DFT results

With r²SCAN, we obtain for O diffusing interstitially in TiC (space group No. 225) (O on the C site with that atom kicked out in the ground state, at the highest saddle point for 3D diffusion, where O has 4 C and 4 Ti neighbors) a closest O-C contact of 1.91 angstrom, a closest O-Ti contact of 1.93 angstrom, a distance between the O atom and the closest C site of the perfect lattice of 1.70 angstrom and a site-to-site distance d for the O jump of 0.81 angstrom.